Computed values

At the DFT (r2SCAN) level, an O atom (bonded to 1 In and 2 Zn; 3.37 Å from the defect) at an O vacancy (charge +2; the missing O was bonded to 3 In and 1 Ga; nearest metals In at 2.4 Å, In at 2.6 Å, Ga at 2.7 Å, In at 3.0 Å and Zn at 3.6 Å) in amorphous InGaZnO<sub>4</sub> with a low mass density of 4.75 g cm⁻³ (remark: not checked against measurements; a learned potential made the glass; the structure isn't a minimum in HSE06; includes a lasting rearrangement of the glass; without the cell's charged background, about 0.2 eV higher per unit of positive charge; with the core hole its sign may differ) shows an initial-state O 1s binding energy relative to the average for oxygen in the defect-free film of 0.28 eV and an initial-state contribution to the O 1s binding energy shift, referenced to the same atom with no defect present of 0.46 eV.